Calculated properties

F₆GeNi (R3̄, No. 148) by DFT (PBEsol) => lowest optical phonon at the zone centre (negative if imaginary) 135.9 cm⁻¹
Br₅Cs₂OTa (I4mm, No. 107) by MACE-MPA-0 (machine-learned potential) => volume 38 Å³/atom
In₂Ni (I4/mcm, No. 140), on the lattice of IrIn2 by PET-OMat-S (machine-learned potential) => lowest optical phonon at the zone centre (negative if imaginary) 60.99 cm⁻¹
Cu₂KNaSe₂ (P3̄m1, No. 164), -1% biaxial strain in the (0001) plane by PET-OMAD-S+D3(BJ) (machine-learned potential) (remark: without LO-TO splitting) => top optical phonon 241 cm-1
Cd₂Li₂PSb (R3m, No. 160) by SevenNet-l3i5 (machine-learned potential) (remark: without LO-TO splitting) => top optical phonon 278 cm-1
Zr2VMo2 (R-3m) by DFT (r2SCAN) (remark: without LO-TO splitting) => top optical phonon 228 cm-1
AgAlSe₄Si (I4̄, No. 82), +1% uniaxial strain along [001] by PET-OMAD-S (machine-learned potential) => volume 24 Å³/atom
ordered In₀.₄Al₀.₆Sb (R3m, No. 160) by DFT (r2SCAN) => theoretical band gap 1.0 eV
O₆Sn₂Zr (P3̄1m, No. 162) by PET-MAD-S 1.6 (machine-learned potential) => bulk modulus 196 GPa
FeNb₅ (P4/mmm, No. 123), +1.6% biaxial strain in the (001) plane by DFT (PBEsol) => volume 17 Å³/atom
Cu₃Ga₄Ti (P4/mmm, No. 123) by SevenNet-l3i5 (machine-learned potential) => bulk modulus 111 GPa
STeTi (P3̄m1, No. 164) by hybrid DFT (HSE06) => density of states within about 0.2 eV of the Fermi level 0.363 states/eV per atom